When a C atom (in a molecule with no bond to the surface; bonded to 3 H and C; one of 4 alike) of intact adsorbed Hf(NEtMe)4 on TMS-functionalized α-cristobalite SiO2(101) with 2.4 O-TMS and 2.4 OH per nm² (surface coverage 0.61 nm⁻²) is calculated with HSE06 ΔSCF on r2SCAN+rVV10 geometries (remark: its lab check passed, but had no case like this; one of several forms of this termination), the C 1s core-level binding energy (CLBE, from the surface's pre-adsorption vacuum level, aligned to one measured peak) is 289.33 eV.
We ran r2SCAN ΔSCF on r2SCAN+rVV10 geometries on a C atom (in C12H10Co2O6; bonded to 3 C and Co) of reacted dicobalt hexacarbonyl tert-butylacetylene (rearranged) on clean (-111)-oriented monoclinic HfO2 surface (surface coverage 0.76 nm⁻²) (remark: its lab check passed, but had no case like this; other products may be lower; less sure, as electrons probably drifted into a level that the hole pulls down) and found that its C 1s core-level binding energy (CLBE, from the surface's pre-adsorption vacuum level, aligned to one measured peak) is 290.42 eV.